r²SCAN on HSE06 geometries run on monoclinic zirconium(IV) oxide [P2₁/c, #14], chlorine-on-oxygen substitution complexed with the oxygen self-interstitial, charge -2, spin 1/2, on the O site with 3 Zr at a mean 2.09 Å, about C1 symmetry, nucleus: Zr with 7 O at 2.05 to 2.21 Å, 3.38 Å from the atom with the most spin (remark: hardly checked against measurements for such a metal; the orbital term is left out, and may be large; the isotropic part lacks core polarization; in a test radical the isotropic part was over 25% off the all-electron value) finished: axial ⁹¹Zr hyperfine coupling b (A∥ = a + 2b) = 0.70 MHz